[PET-MAD-S 1.6 (machine-learned potential)] YScAlN3 in C2/m: heat of formation = -1.70 eV/atom